Computed values

BeO (P42/mnm), +3% biaxial strain in the (100) plane, other dimensions held | HSE06 hybrid DFT | mean nearest-neighbour distance: 1.652 angstrom | d_min(O–first shell): 1.652 angstrom | longest center-to-vertex distance in the O coordination polyhedron: 1.708 angstrom
BaSrRhH5 (barium strontium rhodium hydride) (Imm2, #44) | HSE06 hybrid DFT | unit cell dimension a: 5.379 angstrom | unit-cell parameter b: 5.602 angstrom | unit-cell parameter c: 7.953 angstrom | crystallographic density Dx: 4.614 g/cm3 | mean nearest-neighbour distance: 1.957 angstrom | d_min(Rh–first shell): 1.678 angstrom
CaTl2Se2O8 (R-3m), on the lattice of SrTl2Se2O8 | HSE06 hybrid DFT | mean nearest-neighbour distance: 1.831 angstrom | Ca-site bond length averaged over the 6 nearest neighbours: 2.503 angstrom
Ru3Ni intermetallic (Pmm2, #25), +0.75% biaxial strain in the (001) plane | vdW-DF-cx | D(E) averaged from about 0.2 eV below to about 0.2 eV above EF: 1.023 states/eV per atom | avg. Fermi velocity vF: 3.539 10⁵ m/s